Computed values

Compound	Functional	Remark	Surface-diffusion hop rate per path, lowest-barrier direction, 25 °C [s⁻¹]	Surface-diffusion hop rate per path, lowest-barrier direction, 100 °C [s⁻¹]	Surface-diffusion hop rate per path, lowest-barrier direction, 250 °C [s⁻¹]	Surface-diffusion hop rate per path, lowest-barrier direction, 400 °C [s⁻¹]
single Zn adatom on the Ir(100) surface	transition-state theory on RPBE with r²SCAN+rVV10's prefactor	the same calculation in r2SCAN+rVV10 missed its lab check on barriers	570	55000	1e+07	1.8e+08